{"formula": "Mo", "sg": "Im-3m", "case": "cleavage through a sheet of Ca on Mo sites in the (100) plane, 2.52 Ca per nm² or 1 per 4 primitive cells of the plane, neutral cell, cut between atomic planes 1.58 Å apart", "xc": "r²SCAN", "remark": "this method missed its lab check; r2SCAN probably overstates the clean faces' magnetism", "change in the relaxed work of separation per Ca atom (its segregation energy from the crystal to the new surface, negative if it embrittles) [eV]": -4.58, "relative change in the relaxed work of separation (from the pure crystal's) [%]": -27.1}